tetragonal YOI [P4/nmm]
functional: HSE06@PBE
calculated band gap: 4.45 eV

tetragonal Mn6CuZnN2 [P4/mmm]
functional: PBEsol
calculated band gap: 0.00 eV

rhombohedral KNbS3 [R3m]
functional: LDA
remark: doubtful: the gap is so narrow that the bands may be crossed or inverted
calculated band gap: 0.07 eV

trigonal W2SSe3 [P3m1]
functional: GW (G0W0 from PBE)
remark: doubtful: the k-points may have missed a band edge, or a crossing of bands
calculated band gap: 1.26 eV

monoclinic AlBN2 [C2/m]
functional: mBJ
calculated band gap: 4.21 eV

trigonal MgS [P3m1]
functional: HSE06@PBE
calculated band gap: 4.35 eV

CsCr2P2 [I4/mmm]
functional: PBEsol
calculated band gap: 0.00 eV

orthorhombic HfZrTi2Se8 [Pmm2], -1% (001) biaxial strain
functional: r²SCAN
calculated band gap: 0.00 eV

t-Te
functional: PBE+rVV10L
remark: doubtful: the gap is so narrow that the bands may be crossed or inverted
calculated band gap: 0.03 eV
experiment: band gap 0.33 eV (hexagonal)

trigonal W2SSeTe2 [P3m1], (0001) biaxial strain, ε∥ = +3%, ε⊥ = 0
functional: rev-vdW-DF2
remark: doubtful: the gap is so narrow that the bands may be crossed or inverted
calculated band gap: 0.14 eV

Zr2S3Se [P3m1]
functional: HSE06@PBE
calculated band gap: 1.27 eV

TiRuO3 [R3c], -1% uniaxial strain along [0001]
functional: r²SCAN
calculated band gap: 0.71 eV

BaCoF4 [Cmc21], -0.5% biaxial strain in the (001) plane
functional: r²SCAN
calculated band gap: 1.65 eV

rhombohedral perovskite AlLaO3, lattice fixed to that of AlInO3
functional: PBEsol
calculated band gap: 3.32 eV
experiment: unstrained AlLaO3 (perovskite, R-3c): band gap 5.6 eV

beta-Ge3N4, +1.5% (0001) biaxial strain
functional: PBE0@PBE
calculated band gap: 3.80 eV

monoclinic ZrSiO4 [P2/c], lattice fixed to that of ZrTiO4
functional: PBEsol+U
calculated band gap: 3.36 eV
experiment: unstrained ZrSiO4 (body-centred tetragonal, I41/amd): band gap 6.5 eV (approximate experimental value)

Sn2PbSiO8 [I-4m2]
functional: HSE06@PBE
calculated band gap: 1.78 eV

tetragonal BaPbO2 [P4/mmm]
functional: PBEsol+D3(BJ)
calculated band gap: 0.46 eV

rhombohedral NiAu [R-3m], -1% (0001) biaxial strain
functional: PBE
calculated band gap: 0.00 eV

SnGeSb4Te8, sheet, +1.6% uniaxial strain in its plane, at right angles to a shortest lattice vector
functional: PBE+D3(BJ)
remark: doubtful: the gap is so narrow that the bands may be crossed or inverted
calculated band gap: 0.12 eV

Ti6AlSiC4 [P-6m2], +3% biaxial strain in the (0001) plane
functional: PBE
calculated band gap: 0.00 eV

tetragonal Ag4FCl3 [P4/mmm], +1% (110) biaxial strain
functional: HSE06@PBE
calculated band gap: 2.01 eV

rhombohedral ReAg2Cl6 [R-3], -1.6% (0001) biaxial strain
functional: rev-vdW-DF2
calculated band gap: 0.47 eV

WSSe, 2D form
functional: HSE06@PBE
calculated band gap: 2.24 eV